Computed values

Q: What does r2SCAN+D3(BJ) give for Sb2OSSe [C2/m]?
A: The average nearest-neighbor distance around Se (CN = 3) is 2.759 angstrom.

Task: estimate the r2SCAN+D3(BJ) result for InGa5TeSe2S3 [Cm].
Answer: average nearest-neighbor distance around Se (CN = 3) 2.513 angstrom and average nearest-neighbor distance around S (CN = 3) 2.361 angstrom

Task: estimate the r2SCAN+rVV10 result for Ti2MnSe3S3 [Cm].
Answer: average nearest-neighbor distance around Se (CN = 3) 2.527 angstrom and average nearest-neighbor distance around S (CN = 3) 2.397 angstrom

Q: What does r2SCAN+rVV10 give for SnSb2TeSe3 [P1]?
A: The average nearest-neighbor distance around Se (CN = 3) is 2.912 angstrom.

Task: estimate the DFT (r2SCAN) result for Ir3SeSTe4 [Cm].
Answer: average nearest-neighbor distance around Se (CN = 3) 2.546 angstrom and average nearest-neighbor distance around S (CN = 3) 2.451 angstrom

Q: What does r2SCAN+D3(BJ) give for HfZr2Se2Te4 [Cm]?
A: The average nearest-neighbor distance around Se (CN = 3) is 2.682 angstrom.

Task: estimate the r2SCAN+D3(BJ) result for TaSeS [Pm].
Answer: average nearest-neighbor distance around Se (CN = 3) 2.598 angstrom and average nearest-neighbor distance around S (CN = 3) 2.459 angstrom

Q: What does rev-vdW-DF2 give for ZnGa2Se2S2 [Pm]?
A: The average nearest-neighbor distance around Se (CN = 3) is 2.492 angstrom and the average nearest-neighbor distance around S (CN = 3) is 2.398 angstrom.

Task: estimate the hybrid DFT (HSE06) result for Lu3In3Te5Se [Cm].
Answer: average nearest-neighbor distance around Se (CN = 3) 2.794 angstrom and average nearest-neighbor distance around Te (CN = 3) 3.052 angstrom

Task: estimate the DFT (r2SCAN) result for RbSc5Se8 [C2/m].
Answer: average nearest-neighbor distance around Se (CN = 3) 2.699 angstrom

Q: What does hybrid DFT (HSE06) give for MgIn2Se2Te2 [C2]?
A: The average nearest-neighbor distance around Se (CN = 3) is 2.616 angstrom.

Q: What does HSE06+D3 give for Bi6Se4S2Te3 [Cm]?
A: The average nearest-neighbor distance around Se (CN = 3) is 2.957 angstrom and the average nearest-neighbor distance around S (CN = 3) is 2.862 angstrom.

Task: estimate the r2SCAN+D3(BJ) result for SnPt2SSe5 [Cm].
Answer: average nearest-neighbor distance around Se (CN = 3) 2.583 angstrom

Task: estimate the HSE06+D3 result for ScSbSe2S [Pm].
Answer: average nearest-neighbor distance around Se (CN = 3) 2.690 angstrom and average nearest-neighbor distance around S (CN = 3) 2.610 angstrom

Task: estimate the r2SCAN+D3(BJ) result for TaPt2Se2S3Te [Cm].
Answer: average nearest-neighbor distance around Se (CN = 3) 2.539 angstrom and average nearest-neighbor distance around S (CN = 3) 2.473 angstrom

Task: estimate the r2SCAN+D3(BJ) result for Ti3Se2S3Te [P1].
Answer: average nearest-neighbor distance around Se (CN = 3) 2.551 angstrom

Task: estimate the r2SCAN+D3(BJ) result for NbSn2PtSe8 [P2/m].
Answer: average nearest-neighbor distance around Se (CN = 3) 2.642 angstrom

Task: estimate the rev-vdW-DF2 result for Zn2Ga4Se5S3 [Pm].
Answer: average nearest-neighbor distance around Se (CN = 3) 2.512 angstrom and average nearest-neighbor distance around S (CN = 3) 2.377 angstrom

Task: estimate the r2SCAN+rVV10 result for Sb8TeSe2 [C2/m].
Answer: average nearest-neighbor distance around Se (CN = 3) 2.849 angstrom

Q: What does r2SCAN+rVV10 give for Mo4SeS2Te5 [Cm]?
A: The average nearest-neighbor distance around Se (CN = 3) is 2.563 angstrom.

Q: What does r2SCAN+D3(BJ) give for VSn2TaTe7Se [Pm]?
A: The average nearest-neighbor distance around Se (CN = 3) is 2.665 angstrom and the average nearest-neighbor distance around Te (CN = 3) is 2.863 angstrom.

Task: estimate the rev-vdW-DF2 result for Bi8SeS5Te6 [Pm].
Answer: average nearest-neighbor distance around Se (CN = 3) 2.899 angstrom and average nearest-neighbor distance around S (CN = 3) 2.955 angstrom

Q: What does HSE06+D3 give for Au4As4Se3S [P1]?
A: The average nearest-neighbor distance around Se (CN = 3) is 2.481 angstrom.

Q: What does r2SCAN+rVV10 give for Ge2TeSe6 [C2/m]?
A: The average nearest-neighbor distance around Se (CN = 3) is 2.645 angstrom.